First-principles data

At the r2SCAN+SOC level, Nb2IrRh in P4/mmm shows a ΔEf of -0.53 eV per atom.

At the PBEsol level, Ta2Ni3Ge in P63/mmc shows a D(E) averaged from about 0.4 eV below to about 0.4 eV above EF of 1.206 states/eV per atom.

According to v2-sregTM, a (110)-oriented CrRh surface in P4/mmm (5.5 Å film) has a D(E) averaged from about 0.2 eV below to about 0.2 eV above EF of 1.497 states/eV per atom, a spin polarization ratio near the Fermi energy of 42.00 % and a maximum local spin moment of 3.360 μ_B.

According to HSE06, neutral V_Cl (4-fold site) in strontium oxide chloride (Sr4OCl6) in P63mc (44-atom cell) has a calculated largest energy gap near the Fermi level of 4.071 eV, a calculated occupied-unoccupied gap of 1.142 eV, a total spin moment per cell of 1 μ_B and a maximum local spin moment of 0.023 μ_B.